Simulation summary

Crystal  Space group  System  measured  Theory  Remark  Heat of formation [eV atom⁻¹]
InGaS3  R32  -  -  AM05  doubtful: it includes the strain energy of another functional's geometry  -0.48
Hf4C3N  R-3m  -  -  MACE-MPA-0 (machine-learned potential)  -  -1.27
3C-GaP  -  -  formation enthalpy = -101 kJ/mol  LAK  -  -0.58
NbMoSe3Te  P3m1  -  -  rev-vdW-DF2  -  -0.63
InAl5N6  P3m1  -  -  DFT-LDA  doubtful: it includes the strain energy of another functional's geometry  -1.39
AuPdSn2  P-3m1  -  -  PET-OMAD-S (machine-learned potential)  -  -0.40
PbSnCS  P3m1  -  -  SCAN  doubtful: it includes the strain energy of another functional's geometry  0.48
B2AlP2As  P3m1  -  -  DFT (PBE)  -  -0.17
PtZnGe2  P-3m1  -  -  optB88-vdW  -  -0.18
ordered PbS0.875Se0.125  Fmm2  -  -  rev-vdW-DF2  -  -0.61
In3Al4P4As3  R3m  -  -  MACE-MPA-0 (machine-learned potential)  -  -0.38
Ta3Ti  Cmmm  -  -  PET-MAD-S 1.6 (machine-learned potential)  -  0.03
Ge2Si3C3Sn2  R3m  -  -  SevenNet-0 (machine-learned potential)  doubtful: it includes the strain energy of another functional's geometry  0.31
Hf2Si2SO7  Cm  -  -  DFT (PBE)  -  -2.71
SbTaCl8  P2/m  -  -  DFT-LDA  doubtful: it includes the strain energy of another functional's geometry  -1.30
Mn5FeSn2  Amm2  -  -  rev-vdW-DF2  doubtful: it includes the strain energy of another functional's geometry  0.10
Ca2BiTaO6  Pmm2  -  -  vdW-DF-C09  doubtful: it includes the strain energy of another functional's geometry  -2.59
In2Ga3AuSb6  P3m1  -  -  PBE+D3(BJ)  doubtful: it includes the strain energy of another functional's geometry  0.00
AuSe2NbO7  Cmcm  -  -  PBE+D3(BJ)  -  -1.18
ordered Ga0.5Al1.5BSb3  P31m  -  -  revTPSS  -  0.19
MoReS3Se  P3m1  -  -  rev-vdW-DF2  doubtful: it includes the strain energy of another functional's geometry  -0.64
La2MnFeO6  Fm-3m  -  -  DFT (PBE)  -  -2.52
H2HgSnO4  Pmc21  -  -  SCAN  doubtful: it includes the strain energy of another functional's geometry  -1.15
Hf2TiNbN4  Imma  Imma site ordering, fraction of unlike pairs = 46%  -  r2SCAN meta-GGA  -  -1.79